Compound & Space group & System & Method & Remark & Result \\
\hline
GdAuSn & F-43m & on the lattice of ScAuSn & MACE-MPA-0 (machine-learned potential) & - & polycrystalline longitudinal elastic wave velocity vl 4.247 km s⁻¹; isotropic aggregate VS 1.943 km s⁻¹; elastic-constant Debye temperature TD 228.4 K \\
tetragonal Mn1 Ru3 & P4/mmm & at the lattice parameters of MnNi₃ & r²SCAN & - & net magnetic moment μ 0.0 Bohr magnetons per atom \\
tetragonal Ge1 O2 Zn1 & P4mm & - & rev-vdW-DF2 & doubtful & hole effective mass (harmonic mean over directions) 1.245 m0 \\
InAlO3 & Cm & -2.25% uniaxial strain along [001], other dimensions held & r²SCAN & - & me* 0.29 m0 \\
trigonal Bi1 Ga1 O4 & P3₁21 & - & PBE0@PBE & - & calculated bandgap 3.1 eV \\
rhombohedral Hg1 S1 Te1 Zn1 & R3m & - & MS2 & - & D(E) averaged from about 0.2 eV below to about 0.2 eV above EF 0.044 states/eV per atom \\
orthorhombic As2 Ga4 P1 Sb1 & Amm2 & -1% [010] uniaxial strain & GGA-PBE & - & cell volume per atom 24 Å³/atom \\
rhombohedral Ca1 Cd1 Fe4 O8 & R3m & - & GGA-PBE & - & calculated density 5.023 g/cc; average nearest-neighbor distance 1.990 Å; a-axis lattice constant 6.033 Å; unit cell dimension c 15.85 Å; avg. NN distance at the Cd site (4 neighbors) 2.157 Å \\
BaSrHfTiO6 & Pmm2 & - & vdW-DF2 & - & calculated bandgap 2.3 eV \\
orthorhombic Cl3 K1 Na2 & Immm & +1% [100] uniaxial strain & GGA-PBEsol & - & a-axis lattice constant 4.113 Å; lattice parameter b 5.892 Å; unit cell dimension c 12.28 Å; calculated density 2.136 g/cc; average nearest-neighbor distance 2.821 Å; smallest first-neighbour distance of potassium 2.946 Å \\
monoclinic Ge1 O8 Si1 Sn2 & C2 & -0.5% equibiaxial strain in (001) & GGA-PBE & doubtful & hole effective mass (harmonic mean over directions) 4.029 m0 \\
WC-type NbN & - & -2.4% equibiaxial strain in (0001) & GGA-PBE & - & strain perpendicular to the (0001) plane 0.900 % \\
Ca2TiSnO6 & P4/mmm & - & MACE-MPA-0 (machine-learned potential) & without LO-TO splitting & ω_max(Γ) 807 cm⁻¹ \\
orthorhombic O6 Si2 Sn1 & C222 & - & vdW-DF-cx & - & cell volume per atom 16 Å³/atom \\
MgCdCl4 & - & sheet, +2% uniaxial strain in its plane, at right angles to a shortest lattice vector & GLLB-SC & - & calculated direct band gap 7.226 eV \\
beta-AlCo & - & - & r²SCAN & doubtful & ⟨vF⟩ 2.981 10⁵ m/s \\
tetragonal Ga1 S4 Sb1 Sn1 & I-4m2 & - & GGA-PBEsol & - & cell volume per atom 22 Å³/atom \\
trigonal Re1 S1 Se3 W1 & P3m1 & - & DFT-LDA & - & cell volume per atom 19 Å³/atom \\
trigonal Ga2 N1 P1 & P3m1 & +3% equibiaxial strain in (0001) & WC & - & D(EF) 0.081 states/eV per atom \\
orthorhombic O5 Sr2 W1 & Pnma & - & MACE-MPA-0 (machine-learned potential) & - & cell volume per atom 14 Å³/atom \\
orthorhombic O6 Ru1 Sr2 Zr1 & Pmna & - & GGA-PBE & doubtful & spin polarization ratio near the Fermi energy -64.23 %; maximum spin magnetic moment on a single atom 1.113 μ_B \\
trigonal Al2 C1 Ge1 Zn1 & P3m1 & - & GGA-PBEsol & - & D(E) averaged from about 0.2 eV below to about 0.2 eV above EF 0.428 states/eV per atom \\
cubic Br4 Ge1 & P-43m & +4.5% equibiaxial strain in (001) & SevenNet-0+D3(BJ) (machine-learned potential) & - & E_strain 3.838 meV atom⁻¹; average in-plane normal stress (+ tensile, − compressive) 0.359 GPa \\
orthorhombic Au1 Cl1 Cu1 I1 & Pmm2 & - & GGA-PBE & - & calculated direct band gap 0.191 eV \\